| crystal | symmetry | theory | mean distance from the Na site to its 10 nearest neighbours [Å] |
|---|---|---|---|
| Na2Te5 | C2/m | DFT (r2SCAN) | 3.692 |